Computed values

With DFT (r2SCAN), we obtain for Ba4ZnGaN4 (space group P-1) an electric field gradient Vzz at the Ga site of -19.87 10²¹ V/m², a ηQ(Ga) of 0.69, a pure quadrupole resonance frequency of ⁶⁹Ga of 44.23 MHz and a ⁶⁹Ga quadrupolar coupling constant CQ of 82.14 MHz.